LiFeS2 [P-3m1]; LDA; a: 3.345 Å; unit-cell parameter c: 5.505 Å; D_calc: 3.951 g cm⁻³; mean NN distance: 2.314 Å; minimum first-shell distance around Fe: 2.250 Å; distance from Fe to its farthest first-shell neighbor: 2.250 Å
Mo4SSe6Te [Pm], +1.5% uniaxial strain along [010]; PBE+D3(BJ); a: 5.671 Å; b-axis length: 3.338 Å; unit-cell parameter c: 12.79 Å; D_calc: 6.979 g cm⁻³; mean NN distance: 2.510 Å; minimum first-shell distance around S: 2.394 Å